{"formula": "AsAuSr", "sg": "No. 194", "case": "Va_Sr^× center, 24-atom supercell", "xc": "DFT-r2SCAN", "calculated energy gap between occupied and unoccupied states [eV]": 0.000}
{"formula": "H4IN", "sg": "No. 129", "case": "Va_H^× center, 48-atom supercell", "xc": "DD-RSH-CAM", "calculated energy gap between occupied and unoccupied states [eV]": 3.299, "net spin magnetisation per cell [Bohr magnetons]": 1, "largest on-site spin moment [Bohr magnetons]": 0.441}
{"formula": "As4In7N2P", "sg": "No. 44", "case": "P_In^× center (site 5 of 7), 28-atom supercell", "xc": "DFT-PBEsol", "calculated energy gap between occupied and unoccupied states [eV]": 0.000}
{"formula": "TiSi2-type Al2Ru", "case": "Cu_Ru center, 1 in every 8 substituted", "xc": "DFT-PBEsol", "calculated energy gap between occupied and unoccupied states [eV]": 0.000}
{"formula": "YScN2", "sg": "P-3m1", "case": "P substituting for N (next to 6 Y), 1 in 24", "xc": "r2SCAN+D3(BJ)-ATM", "calculated energy gap between occupied and unoccupied states [eV]": 0.138}
{"formula": "ZnPo", "sg": "F-43m", "xc": "WC", "calculated energy gap between occupied and unoccupied states [eV]": 0.000}
{"formula": "GeInTe", "sg": "No. 166", "case": "Pb_In center, 1 in every 8 substituted", "xc": "r2SCAN+rVV10", "calculated energy gap between occupied and unoccupied states [eV]": 0.000}
{"formula": "BaMgSi", "sg": "No. 62", "xc": "PBEsol+D3(BJ)", "calculated energy gap between occupied and unoccupied states [eV]": 0.065}
{"formula": "CdPbSe4Sn2", "sg": "No. 47", "xc": "DFT-r2SCAN", "calculated energy gap between occupied and unoccupied states [eV]": 0.000}
{"formula": "BaF6SnV", "sg": "No. 1", "case": "Sn_i^× center, 27-atom supercell", "xc": "DFT-HSE06", "calculated energy gap between occupied and unoccupied states [eV]": 1.314, "net spin magnetisation per cell [Bohr magnetons]": 9, "largest on-site spin moment [Bohr magnetons]": 2.587}
{"formula": "cubic CaSiO3 perovskite", "sg": "Pm-3m", "case": "Y substituting for Ca, 12.5% Y", "xc": "DD-RSH-CAM", "calculated energy gap between occupied and unoccupied states [eV]": 0.000}
{"formula": "SSb", "sg": "No. 164", "case": "Va_S^× center (site 3 of 3), 36-atom supercell", "xc": "DFT-HSE06", "calculated energy gap between occupied and unoccupied states [eV]": 0.188}
{"formula": "ordered W0.5Mo0.5S0.75Te1.25", "sg": "No. 156", "case": "Nb_W center (next to 6 Te), Nb doping level: 25%", "xc": "rVV10", "remark": "doubtful: the moment doesn't fit the electron count, so bands are partly filled on this k-mesh", "calculated energy gap between occupied and unoccupied states [eV]": 0.000}
{"formula": "C40 tungsten disilicide", "xc": "PBEsol+SOC", "calculated energy gap between occupied and unoccupied states [eV]": 0.000}
{"formula": "O12Si3WZn3", "sg": "No. 146", "case": "Ga_Si center, 1 in every 6 substituted", "xc": "DFT-r2SCAN", "calculated energy gap between occupied and unoccupied states [eV]": 1.253}
{"formula": "CaAs2", "sg": "Pnma", "xc": "MN12-SX", "calculated energy gap between occupied and unoccupied states [eV]": 0.142}